Simulation summary

r²SCAN+rVV10 shifted to the HSE06 gap predicts that Ba2Br3Cl in P-4m2, no. 115 has a photon energy at which the direct absorption coefficient reaches 1 μm⁻¹ of 6.17 eV, a calculated energy difference ΔE (absorption onset minus band gap) of 0.28 eV, a photon energy at which the direct absorption coefficient reaches 10 μm⁻¹ of 6.57 eV, an α at 589 nm (direct transitions only) of 0.00 per μm and an ideal solar cell efficiency for a 0.5 μm thick absorber with direct absorption only of 0.0 %.

r²SCAN+U gives Sr2MnB2O6 in C2/m, no. 12 a mean Bader basin volume V_Bader of Sr of 16.0 Å^3, a mean Bader basin volume V_Bader of Mn of 9.8 Å^3, a mean Bader basin volume V_Bader of B of 1.6 Å^3 and a mean Bader basin volume V_Bader of O of 14.2 Å^3.

DFT (r2SCAN) predicts that Ti2ZrH4 in Fd-3m, no. 227 has a ratio of absorption cross-section to particle volume for a small sphere suspended in water at wavelengths of 400 to 700 nm of 23 μm²/μm³ and a ratio of absorption cross-section to particle volume for a small sphere suspended in water at wavelengths of 700 to 1350 nm of 2.9 μm²/μm³.

DFT (r2SCAN) predicts that Sc4CO3 in Pm-3m, no. 221 has a mean net atomic charge of Sc from Bader analysis of 1.73 e, a mean net atomic charge of C from Bader analysis of -2.27 e and a mean net atomic charge of O from Bader analysis of -1.55 e.